Computed values

Ba2CaV2O8 in R-3m by r²SCAN -> electron effective mass 1.98 m_e
Ba4GeS5 in I4 by vdW-DF-cx -> electron effective mass 0.46 m_e
ZnVBaF6 in P312, no. 149 by PBEsol -> electron effective mass 0.56 m_e
ordered InSe0.75S0.25 in R3m, no. 160 by r²SCAN -> electron effective mass 0.14 m_e
Hf2PtNiGe2 in P-4m2 by r²SCAN -> electron effective mass 0.67 m_e
TaIrGe in F-43m by LDA -> electron effective mass 0.27 m_e
Lu2Ge2O7 in C2/m, no. 12 by SCAN+rVV10 -> electron effective mass 0.40 m_e
BeMgGe2P4 in I-4, no. 82 by HSE06 (remark: doubtful) -> electron effective mass 0.44 m_e
CaRbCsBr4 in I4mm, no. 107 by rSCAN -> electron effective mass 0.39 m_e
LiSc2NbO6 in R3 by TASK -> electron effective mass 2.75 m_e
Nb5TaHf2S12 in P1, no. 1 by PBEsol -> electron effective mass 0.41 m_e
PtSnZr2S8 in P3m1, no. 156 by rVV10 -> electron effective mass 0.59 m_e
Au4Se4Br3F in P1, no. 1 by r²SCAN -> electron effective mass 0.39 m_e
GaInLu4N6 in P2/m, no. 10 by LMBJ (remark: doubtful) -> electron effective mass 0.45 m_e
SnSi5 in Imm2, no. 44 by LDA (remark: doubtful: the gap is so narrow that the bands may be inverted) -> electron effective mass 0.26 m_e
PbMg2GeP4 in I-4, no. 82 by PBEsol -> electron effective mass 0.37 m_e